We ran r²SCAN+rVV10 on the band of the antisymmetric deformation of CH3 bonded to C (mixed with the scissor of CH2 bonded to C and N; 3 modes per cell) at the reacting site after the step O-H* + (O)2Hf(NEtMe)2* → (O)3Hf(NEtMe)* + HNEtMe (earlier: Hf(NEtMe)4 binds at O-H and loses NEtMe as HNEtMe, then the grafted group loses NEtMe as HNEtMe to another O-H) on SiO2 (amorphous, surface OH: 4.1 nm⁻²) (cell area 1.5 nm²) (remark: such values missed their lab check in r2SCAN+rVV10; one small patch, and a learned potential made the glass; the product may have lower forms) and found that its lowest harmonic normal-mode frequency within the band is 1474 cm⁻¹ and its harmonic vibrational frequency of the band's highest mode is 1496 cm⁻¹.